amorphous SiOₓ with x = 1.75 (modelled as Si40O70), reaction Si-O + HCl → Si-Cl + H-O of one molecule with one Si-O bond, at one 1.62 Å bond picked as typical, with the attacked Si bonded to 4 O, and the leaving O to 2 Si at an angle of 127° to the bond by PBE0-D3(BJ) on r2SCAN+rVV10 geometries (remark: the glass is a bond-switching model) => computed zone-centre energy gap of the cell prior to the molecule's arrival 6.54 eV, computed Γ–Γ gap of the periodic cell at the reactant-complex geometry 6.53 eV, computed Γ-point band gap of the cell at the transition state 6.60 eV, computed Γ-point band gap of the product supercell 6.63 eV
amorphous Zr2Al2O7, reaction Al-O + H2 → Al-H + H-O of one molecule with one Al-O bond, at one 2.08 Å bond picked as typical, with the attacked Al bonded to 5 O, and the leaving O to 2 Al and 2 Zr at angles of 91°, 94° and 109° to the bond by PBE0-D3(BJ) on r2SCAN+rVV10 geometries (remark: a learned potential made the glass; a higher saddle may lie on the way) => computed Γ-point band gap of the cell at the transition state 6.22 eV